DFT results

In2PBr, sheet; HSE06@PBE; computed smallest direct gap: 1.448 eV